| Formula | Symmetry | Case | Functional | Remark | Result | measured |
|---|---|---|---|---|---|---|
| NaSrP | P4/nmm | - | GGA-PBEsol | - | V/N 32.1 Å³ per atom | - |
| Sc2Zn2Sn | Cmmm | - | r2SCAN meta-GGA | - | heat of formation -0.51 eV atom⁻¹ | - |
| cadmium tin diphosphide chalcopyrite | - | - | DFT-LDA | - | heat of formation -0.09 eV atom⁻¹ | formation enthalpy -89.8 kJ/mol |
| Cs2GeF2Cl4 | I4/mmm, no. 139 | at 1 GPa | HSE06 hybrid DFT | - | computed band gap 4.39 eV | - |
| hafnium vanadium nitride (Hf3VN) | Pm-3m, no. 221 | keeping the Hf3TiN lattice | r²SCAN+SOC | - | net spin moment 0.29 Bohr magnetons per atom | - |
| YRuIr intermetallic | Imma, no. 74 | (001) in-plane biaxial strain of +3% | PBEsol+DMFT | - | computed band gap 0.00 eV | - |
| RbNaAg2Se2 | P-3m1 | - | GGA-PBEsol | - | heat of formation -0.62 eV atom⁻¹ | - |
| ordered Sn0.25Si0.75 | P3m1, no. 156 | (0001) biaxial strain, ε_∥ = +1.5%, ε_⊥ = 0 | HSE06 hybrid DFT | - | computed minimum direct energy gap 0.525 eV | - |
| Ca2InNi2 intermetallic | Immm, no. 71 | - | HSE06 hybrid DFT | - | lowest q = 0 optical phonon frequency ν_opt (minus sign if imaginary) 99.01 cm⁻¹ | - |
| SnInTlZnP4 | I-4, no. 82 | - | GGA-PBEsol | - | V/N 24.2 Å³ per atom | - |
| MoAg2 intermetallic | R-3m, no. 166 | - | r²SCAN+SOC | - | average DOS within approximately ±0.2 eV of the Fermi level 0.663 states/eV per atom; mean Fermi speed 6.234 10⁵ m/s | - |
| LiInSSe | I212121 | -3% uniaxial strain along [100] | HISS | - | computed band gap 3.24 eV | - |
| ordered Ti0.5Zr0.5S0.5Se1.5 | P3m1, no. 156 | - | rVV10 | - | lowest q = 0 optical phonon frequency ν_opt (minus sign if imaginary) 18.77 cm⁻¹ | - |
| Pd4PtAg4 intermetallic | I4/mmm, no. 139 | uniaxially strained by -1% along [001] | r2SCAN meta-GGA | - | average lateral strain 0.443 % | - |
| lithium titanium iodide (Li2TiI6) | R-3, no. 148 | - | DFT-LDA | without LO-TO splitting | highest optical phonon frequency at Γ 301 cm⁻¹ | - |
| hafnium cobalt zinc germanide (HfCo2ZnGe2) | P-3m1, no. 164 | - | GGA-PBEsol | - | elastic stiffness coefficient c33 228.9 GPa; elastic stiffness coefficient c44 69.44 GPa; direction-averaged Drude plasma frequency 3.695 eV; in-plane Drude plasma frequency 3.650 eV; Drude plasma frequency for light polarized along c 3.782 eV; orientation-averaged ρλ product 11.50 10⁻¹⁶ Ω m² | - |